We ran DFT (PBEsol) on the band of the antisymmetric Ru-C stretch of CH bonded to two C and Ru (mixed with the skeletal bend at CH bonded to two C and Ru; one mode per cell) at the reacting site after the step O-H* + Ru(EtCp)(dmpd) → O-Ru(EtCp)* + Hdmpd (dmpd = 2,4-dimethylpentadienyl) on α-cristobalite SiO2(101) slab bearing 4.9 single silanols (≡Si-OH) per square nanometer of surface (1.6 nm² surface cell) (remark: not checked against measurements; the product may have lower forms) and found that its infrared intensity (per cell, field normal to the surface) is 1.4 km/mol.

When the band of the Si-H stretch of SiH bonded to three Si (one mode per cell) at the reacting site before the step Si-H* + HfCl4 → Si-HfCl3* + HCl on Si(111), with one H on each top Si atom (1.2 nm² cell) is calculated with DFT (PBEsol) (remark: not checked against measurements; rough, from few k-points), the infrared intensity (per cell, summed over both in-plane directions) is 0.0 km/mol.